Computed values

Calculations on the gas-phase protolysis Al(CH3O)2F + CH3OH → Al(CH3O)3 + HF with PBE0-D3(BJ)//ωB97X-D3(BJ) yield a heat of reaction ΔH at 298 K of 46.6 kJ mol⁻¹. Calculations on the gas-phase ligand exchange Al(CH3)2Cl + SiH2I2 → Al(CH3)ClI + SiH2ICH3 with r²SCAN-D4//ωB97X-D3(BJ) (remark: not checked against measurements) yield a heat of reaction ΔH at 298 K of -72.9 kJ mol⁻¹. With PBE0-D3(BJ)//ωB97X-D3(BJ), we obtain for the gas-phase protolysis Pt(CH3)2CpF + HF → Pt(CH3)CpF2 + CH4 (remark: the same calculation in ωB97M-V missed its lab check on transition metals' reaction enthalpies) a heat of reaction ΔH at 298 K of 31.6 kJ mol⁻¹. Calculations on the gas-phase reaction between WO<sub>2</sub>Cl<sub>2</sub> and HF yielding the addition product WO(OH)Cl<sub>2</sub>F with PW6B95-D3(BJ)//ωB97X-D3(BJ) (remark: not checked against measurements) yield a heat of reaction ΔH at 298 K of -62.5 kJ mol⁻¹. With ωB97M-V//ωB97X-D3(BJ), we obtain for the gas-phase silylation Cu(dmap)2 + SiHCl3 → Cu(SiCl3)(dmap) + Hdmap (Hdmap: 1-dimethylamino-2-propanol, dmap: 1-dimethylamino-2-propoxide) (remark: not checked against measurements) a heat of reaction ΔH at 298 K of 80.0 kJ mol⁻¹, a Gibbs free energy of reaction at 100 °C and 1 bar of 65.1 kJ mol⁻¹, a Gibbs free energy of reaction at 200 °C and 1 bar of 61.7 kJ mol⁻¹, a Gibbs free energy of reaction at 300 °C and 1 bar of 58.6 kJ mol⁻¹ and a Gibbs free energy of reaction at 400 °C and 1 bar of 55.5 kJ mol⁻¹. Calculations on the gas-phase protolysis Co(CH2CHCH2)(CO)3 + CH3CH(CH3)OH → Co(CH3CH(CH3)O)(CO)3 + CH3CHCH2 with PBE0-D3(BJ)//ωB97X-D3(BJ) (remark: the same calculation in ωB97M-V missed its lab check on transition metals' reaction enthalpies) yield a heat of reaction ΔH at 298 K of 33.0 kJ mol⁻¹. Calculations on the gas-phase abstraction pathway from MoOCl<sub>3</sub> + SiCl<sub>3</sub> to MoOCl<sub>2</sub> + SiCl<sub>4</sub> with ωB97M-V//ωB97X-D3(BJ) (remark: this method missed its lab check on transition metals' reaction enthalpies) yield a heat of reaction ΔH at 298 K of -151.6 kJ mol⁻¹, a Gibbs free energy of reaction at 100 °C and 1 bar of -141.9 kJ mol⁻¹, a Gibbs free energy of reaction at 200 °C and 1 bar of -139.7 kJ mol⁻¹, a Gibbs free energy of reaction at 300 °C and 1 bar of -137.4 kJ mol⁻¹ and a Gibbs free energy of reaction at 400 °C and 1 bar of -135.2 kJ mol⁻¹. With PW6B95-D3(BJ)//ωB97X-D3(BJ), we obtain for the gas-phase protolysis WHCp2I + HI → WCp2I2 + H2 (remark: the same calculation in ωB97M-V missed its lab check on transition metals' reaction enthalpies) a heat of reaction ΔH at 298 K of -63.1 kJ mol⁻¹. Calculations on the gas-phase protolysis Ga(CH3O)F2 + CH3OH → Ga(CH3O)2F + HF with PW6B95-D3(BJ)//ωB97X-D3(BJ) yield a heat of reaction ΔH at 298 K of 24.5 kJ mol⁻¹. Calculations on the gas-phase reaction Hf(CH<sub>3</sub>O)<sub>4</sub> + CH<sub>3</sub>CH<sub>2</sub>OH → Hf(CH<sub>3</sub>CH<sub>2</sub>O)(CH<sub>3</sub>O)<sub>3</sub> + CH<sub>3</sub>OH with r²SCAN-D4//ωB97X-D3(BJ) (remark: the same calculation in ωB97M-V missed its lab check on transition metals' reaction enthalpies) yield a heat of reaction ΔH at 298 K of -0.5 kJ mol⁻¹. Calculations on the gas-phase reaction AlH(CH<sub>3</sub>)<sub>2</sub> + H<sub>2</sub>O<sub>2</sub> → AlH(CH<sub>3</sub>)(OOH) + CH<sub>4</sub> with CCSD(T)//ωB97X-D3(BJ) yield a heat of reaction ΔH at 298 K of -162.1 kJ mol⁻¹. With CCSD(T)//ωB97X-D3(BJ), we obtain for the bimolecular gas-phase exchange Al(C<sub>2</sub>H<sub>5</sub>)(CH<sub>3</sub>)Cl + Zn(C<sub>2</sub>H<sub>5</sub>)<sub>2</sub> → Al(C<sub>2</sub>H<sub>5</sub>)<sub>2</sub>Cl + Zn(C<sub>2</sub>H<sub>5</sub>)(CH<sub>3</sub>) (remark: not checked against measurements) a heat of reaction ΔH at 298 K of -0.9 kJ mol⁻¹.